V$_{2}$Nb$_{2}$BaO$_{11}$ (R-3m) / GGA-PBE / lattice constant a 5.600 Å / lattice constant c 28.61 Å